Simulation summary

## Y₂PdZnAl₄ (No. 38)
DFT-PBEsol results
bulk resistivity at room temperature: 40.4 uOhm cm

## LaYCo2Ge2Si4 (Amm2)
rev-vdW-DF2 results
average DOS within approximately ±0.2 eV of the Fermi level: 0.330 states/eV per atom